First-principles data

orthorhombic MoB, (001) face, film thickness 6.1 Å; PW91; E_vac − E_F 4.1 eV
Al₂Ga₄P₅As in Cm; PBEsol+D3(BJ); calculated largest spacing between adjacent energy levels near the Fermi level 1.357 eV; calculated gap between the highest occupied and lowest unoccupied levels 1.357 eV
HgTe, (110) thin film, thickness ≈ 7 Å; HSE06@PBE; ionization potential 5.3 eV
V₅TaN₆ in P6̄2m; WC; DOS within ~0.4 eV of E_F 0.371 states/eV per atom
Cu₃Li in I4/mmm, (100) face, film thickness 5.5 Å; PBE (remark: doubtful); DOS within ~0.2 eV of E_F 0.330 states/eV per atom
GaAlN2 in P4/mmm, (110) surface, 10.4 Å film; HSE06@PBE; calculated E_gap 1.8 eV
ZnHgCdS₃ in P3m1, Sb_S center (next to 1 Cd and 3 Zn), Sb doping level: 8.33%; PBE (remark: doubtful: the moment doesn't fit the electron count, so bands are partly filled on this k-mesh); net spin magnetisation per cell 0.560 μB; maximum local spin moment 0.119 μB
HgGeSb₂ in R3m; PBEsol; lattice parameter a 4.495 Å; unit-cell edge length c 21.67 Å
AlB₃SbAs₃ in R3m; PBEsol+D3 (remark: doubtful: it includes the strain energy of another functional's geometry); formation enthalpy 0.2 eV atom⁻¹
ZrSiC₂ in P6₃mc, (101̄0) face, film thickness 14.3 Å; HSE06@PBE; calculated E_gap 0.7 eV
Pb₃MgO₄ in I4mm; rev-vdW-DF2; formation enthalpy -1.5 eV atom⁻¹
RuFeBi₂O₆ in R3; PBE; atomic volume 13 Å³/atom